Simulation summary

Calculations on Li2TeIBr5 (Cm) (-2% uniaxial strain along [100]) with rVV10 yield a lowest zone-centre optic mode frequency (negative when imaginary) of 57.77 cm⁻¹.
Calculations on Nb3Se2 (R-3m) with DFT (r2SCAN) (remark: without LO-TO splitting) yield a maximum zone-center phonon frequency (no LO-TO splitting) of 284 cm⁻¹.
With hybrid DFT (HSE06), we obtain for Pd3In (Pm-3m) (+1.5% biaxial strain in the (111) plane) an average volume per atom of 16.3 Å^3/atom.
Calculations on PdNi2AgIn2 (Cmmm) with MACE-MPA-0 (machine-learned potential) (remark: without LO-TO splitting) yield a maximum zone-center phonon frequency (no LO-TO splitting) of 199 cm⁻¹.
With DFT (r2SCAN), we obtain for rock-salt CaO (-1.6% biaxial strain in the (111) plane) an a-axis length of 4.759 angstrom, a mass density of 3.458 g cm⁻³, an average nearest-neighbor distance of 2.379 angstrom, a shortest O–neighbor distance in the first coordination shell of 2.379 angstrom, a d_max from O to its first coordination shell of 2.379 angstrom and a strain perpendicular to the (111) plane of 0.920 %. Experiment gives unstrained CaO (cubic, Fm-3m) a density of 3.34 g/cm³ (298 K). Experiment gives unstrained CaO (sodium chloride structure, Fm-3m) a = 4.8 Å (298 K).
With MACE-MPA-0+D3(BJ) (machine-learned potential), we obtain for K4PtP2S8 (P-1) an average volume per atom of 25.4 Å^3/atom.
Calculations on VPt (P4/mmm) (+1% biaxial strain in the (001) plane) with MEAM (force field) yield a lowest zone-centre optic mode frequency (negative when imaginary) of 285.3 cm⁻¹.
Calculations on Hg3Zn3Se2S2Te2 (Cm) with DFT (r2SCAN) yield a mean bond length at the Se site for 4-fold coordination of 2.614 angstrom and a mean bond length at the S site for 4-fold coordination of 2.498 angstrom.
Calculations on Mg2ZnO3 (P3m1) with DFT (r2SCAN) yield a mean phonon thermal conductivity κ_ph at a temperature of 300 K of 35.01 W m-1 K-1, a lattice contribution to the thermal conductivity normal to the c axis at 300 K of 43.88 W m-1 K-1, a lattice contribution to the c-axis thermal conductivity at 300 K of 17.26 W m-1 K-1 and an average lattice thermal conductivity of the isotopically pure crystal at 300 K of 37.81 W m-1 K-1.
Calculations on LaIrGe2Sn (I4mm) with r2SCAN+rVV10 yield an average volume per atom of 21.5 Å^3/atom.
Calculations on L12 ZrRh3 (Pm-3m) (+2.4% biaxial strain in the (111) plane) with DFT (r2SCAN) yield an average DOS within approximately ±0.2 eV of the Fermi level of 0.857 states/eV per atom, an average v_F of 4.475 10⁵ m/s, an E_strained − E_unstrained of 24.35 meV atom⁻¹ and an average of the two in-plane principal stresses (tension taken as positive) of 10.06 GPa.
Calculations on AlB2N3 (P63mc) with PET-OMat-S (machine-learned potential) yield an average volume per atom of 7.5 Å^3/atom.
With DFT-PBEsol, we obtain for Cs4SeS5 (Cm) (on the lattice of Fr4SeS5) (remark: doubtful) a total (electronic + ionic) dielectric constant of 8.4.
With mBEEF, we obtain for Li2InAlSe2S2 (C2) (remark: doubtful: it includes the strain energy of another functional's geometry) a mixing energy relative to Li2InAlSe4 and Li2InAlS4 in the I-42m structure of 3.231 meV atom⁻¹.
With TM, we obtain for HfIn2 (P4/mmm) an average DOS within approximately ±0.2 eV of the Fermi level of 0.683 states/eV per atom and an average v_F of 5.423 10⁵ m/s.
With DFT (r2SCAN), we obtain for Cs2NaRhF6 (Fm-3m) (+4.5% biaxial strain in the (001) plane, other dimensions held) a total (electronic + ionic) dielectric constant of 10.3.